We ran RPBE on BAs [F4̄3m] (under (001)[110] shear, all other stress components relaxed) (remark: the same calculation in r2SCAN missed its lab check) and found that its ideal shear strength (first peak of the true stress) is 25.8 GPa.
We ran HSE06 on r2SCAN geometries on ScN [Fm3̄m] (under (111)[112̄] shear, all other stress components relaxed) (remark: the same calculation in r2SCAN missed its lab check; in r2SCAN an instability sets in before the peak) and found that its ideal shear strength (estimated at r2SCAN's peak strain) is 42.4 GPa.
When CuI [F4̄3m] (under (111)[11̄0] shear, all other stress components relaxed) is calculated with HSE06 on r2SCAN geometries (remark: the same calculation in r2SCAN missed its lab check; another distortion may set in much earlier), the ideal shear strength (estimated at r2SCAN's peak strain) is 2.54 GPa.
When Fe [Im3̄m] (under (112)[111̄] shear, all other stress components relaxed) is calculated with RPBE (remark: the same calculation in PBEsol missed its lab check; functionals differ widely for this metal; in PBEsol an instability sets in before the peak), the ideal shear strength (first peak of the true stress) is 13.6 GPa.